First-principles data

Crystal	Symmetry	Functional	Field gradient Vzz (S) [×10²¹ V/m²]	Field gradient's asymmetry (S)	Quadrupole coupling size (S) [MHz]	Highest NQR line (S) [MHz]
cubic Mn₃FeS₄	#215	r²SCAN	-2.08	0.09	3.48	1.74